{"compound": "TiSi₂C₃", "space_group": "P3m1", "system": "-4.5% (0001) biaxial strain", "method": "GGA-PBEsol", "me* [m_0]": 0.67}
{"compound": "Hf₂SnSiO₈", "space_group": "I4̄m2", "system": "[110] axis strained uniaxially by +2.4%", "method": "GGA-PBE", "me* [m_0]": 0.54}
{"compound": "HfZr₂TiO₈", "space_group": "Pm", "method": "GGA-PBEsol", "remark": "doubtful", "me* [m_0]": 2.95}
{"compound": "Na₂CoSnO₄", "space_group": "C2/m", "system": "-1% (001) biaxial strain", "method": "r²SCAN", "me* [m_0]": 0.63}
{"compound": "MgZnSc₄O₈", "space_group": "F4̄3m", "method": "WC", "me* [m_0]": 0.56}
{"compound": "SnGeSi₂O₈", "space_group": "Immm", "system": "12 GPa", "method": "PBEsol+D3", "me* [m_0]": 0.34}
{"compound": "MgZnO₂", "space_group": "Pmc2₁", "system": "under uniaxial strain of +1.6% in the [100] direction, other dimensions fixed", "method": "r²SCAN", "me* [m_0]": 0.30}
{"compound": "potassium dichloroargentate", "space_group": "P3̄m1", "system": "fixed RbAgCl₂ cell", "method": "rSCAN", "me* [m_0]": 0.40}